{"compound": "B-Ta2O5", "space_group": "C2/c", "system": "Re on Ta's site", "method": "DD-RSH-CAM", "d_min(Re–O), q = +2 [Å]": 1.71, "Re displacement from the ideal lattice site, charge state +2 [Å]": 0.07, "d_min(Re–O), q = +1 [Å]": 1.70, "Re displacement from the ideal lattice site, charge state +1 [Å]": 0.07, "d_min(Re–O), q = 0 [Å]": 1.79, "Re displacement from the ideal lattice site, charge state 0 [Å]": 0.10}